Calculated properties

AlHO [I4/mmm, No. 139] by r²SCAN => density ρ 2.63 g/cm³, signed distance to the hull of all other phases (positive above) 53 meV per atom, atomisation energy per atom 4.74 eV/atom
NbPt<sub>8</sub>Ti [P-3m1, No. 164] by r²SCAN => density ρ 18.39 g/cm³, signed distance to the hull of all other phases (positive above) 31 meV per atom, atomisation energy per atom 6.32 eV/atom, DOS at the Fermi level 0.51 per eV per atom
O<sub>12</sub>Si<sub>4</sub>ThZn<sub>2</sub> [P4/nbm, No. 125] by r²SCAN => density ρ 5.09 g/cm³, signed distance to the hull of all other phases (positive above) 50 meV per atom, atomisation energy per atom 6.13 eV/atom
BaZnSi [P4/nmm] by GGA-PBE => density ρ 4.92 g/cm³, signed distance to the hull of all other phases (positive above) 34 meV per atom, atomisation energy per atom 2.88 eV/atom, DOS at the Fermi level 0.12 per eV per atom